## Mg$_{14}$NiSn (space group P$\bar{6}$m2)
r²SCAN results
width of the hyperbolic region: 0.00 eV
average interband ε₂ between 800 and 2500 nm: 72

## LiUF5 (space group I41/a)
r²SCAN+U results
zz component of the Li electric-field-gradient tensor in its principal axis system: -0.095 ×10²¹ V/m²
η$_Q$(Li): 0.60
magnitude of e²qQ/h at the Li site: 0.091 MHz
highest-frequency Li NQR line: 0.048 MHz

## TlCoScF$_6$ (space group C2/m)
HSE06 results
calculated energy gap: 3.84 eV

## ErCu2Ge2 (space group I4/mmm)
r²SCAN results
magnitude of e²qQ/h at the Ge site: 25.1 MHz
highest-frequency Ge NQR line: 4.18 MHz

## TiCu$_2$P (space group I4$_1$/amd)
r²SCAN results
imaginary part of the interband dielectric function at 3 eV: 13
imaginary part of the interband dielectric function at 5 eV: 8.0

## FrNi$_2$Te$_3$ (space group P$\bar{3}$m1)
r²SCAN+rVV10 results
⟨q$_{Bader}$⟩(Fr): 0.76 e
⟨q$_{Bader}$⟩(Ni): 0.07 e
⟨q$_{Bader}$⟩(Te): -0.30 e

## CaZrTeO$_6$ (space group P$\bar{3}$1c)
r²SCAN results
effective hole mass parallel to the ab plane: 6.2 m0
m*$_h$,∥c: 7.5 m0

## Y$_2$Sc$_2$Sn$_2$N (space group I4/mmm)
r²SCAN results
Y-4d N(E$_F$) per eV per Y atom: 0.89
Sc-3d N(E$_F$) per eV per Sc atom: 0.82
Sn-5s N(E$_F$) per eV per Sn atom: 0.004
Sn-5p N(E$_F$) per eV per Sn atom: 0.073
N-2p N(E$_F$) per eV per N atom: 0.041